Calculated properties

With PBEsol, we obtain for SnSi2C3 [Cm] an electron effective mass of 0.31 m0. With vdW-DF, we obtain for Mg3GeO4 [Cm] an electron effective mass of 0.48 m0. With mBJ, we obtain for AlInSc2N4 [R-3m] an electron effective mass of 0.66 m0. Calculations on InGa2Al2As5 [Cm] (+2% biaxial strain in the (001) plane) with r2SCAN yield an electron effective mass of 0.07 m0. With RPBE, we obtain for Al2In2YN5 [Cm] (+1% uniaxial strain parallel to [010]) an electron effective mass of 0.23 m0. With PBEsol, we obtain for ZrHfPb2O6 [Fm-3m] (cell parameters taken from Pb2HfTiO6) an electron effective mass of 0.25 m0. Calculations on ordered In0.5Ga0.5N [P-4m2] (+1.5% uniaxial strain parallel to [001]) with PBEsol (remark: doubtful: the gap is so narrow that the bands may be inverted) yield an electron effective mass of 0.04 m0. With PBEsol, we obtain for TiZrN2O [Cm] (P = 10 GPa) an electron effective mass of 1.12 m0. Calculations on Zn4SSe2Te [Pmm2] (-2% uniaxial strain parallel to [100]) with PBE yield an electron effective mass of 0.11 m0. With r2SCAN+rVV10, we obtain for Bi2Cd2Se5 [P-3m1] an electron effective mass of 0.13 m0. With PBE, we obtain for NiNaKF4 [Fmm2] (-1% (001) biaxial strain) an electron effective mass of 8.11 m0. With vdW-DF-cx, we obtain for bismuth tantalate (BiTaO4) [Cmmm] (remark: doubtful) an electron effective mass of 0.60 m0.